compound & space group & method & DOS near EF (about ±0.2 eV) [states/eV per atom] \\
\hline
NiIrY2B2N2 & P-4m2 & HSE06 & 0.274 \\